According to SevenNet-l3i5 (machine-learned potential), Ta$_{3}$Hf$_{3}$Sb$_{2}$ (space group Pmm2, #25) has a compression modulus of 150 GPa.

According to DFT (PBEsol), ordered Si$_{1.5}$Ge$_{0.5}$C (space group Cc, #9) has a compression modulus of 152 GPa.

At the MACE-MPA-0 (machine-learned potential) level, ordered NiGe$_{0.5}$Si$_{0.5}$ (space group Pmc2$_{1}$, #26) shows a compression modulus of 148 GPa.

At the DFT (PBEsol) level, GaAl3SbAs3 (space group Amm2) shows a compression modulus of 64 GPa.

According to MACE-MPA-0 (machine-learned potential), ScGaO$_{3}$ (space group R32, #155) has a compression modulus of 177 GPa.

According to PET-OMat-S (machine-learned potential), GaFe$_{3}$O$_{6}$ (space group R3, #146) has a compression modulus of 188 GPa.

According to PET-OMAD-S (machine-learned potential), Ru3Rh (space group Pm-3m) has a compression modulus of 310 GPa.

At the SevenNet-0 (machine-learned potential) level, IrPt$_{2}$Pd$_{2}$Ni$_{3}$Si$_{4}$ (space group Pm, #6) shows a compression modulus of 193 GPa.

According to PET-OMat-S (machine-learned potential), Cd$_{2}$Zn$_{2}$SeS$_{3}$ (space group Fmm2, #42) has a compression modulus of 57 GPa.

According to MACE-MPA-0+D3(BJ) (machine-learned potential), Li$_{6}$AsPO$_{8}$ (space group Pm, #6) has a compression modulus of 77 GPa.

According to SevenNet-0+D3(BJ) (machine-learned potential), Ta$_{5}$NbO$_{15}$ (space group P1, #1) has a compression modulus of 124 GPa.

According to PET-OMAD-S (machine-learned potential), PtPdGe$_{2}$ (space group Pmc2$_{1}$, #26) has a compression modulus of 145 GPa.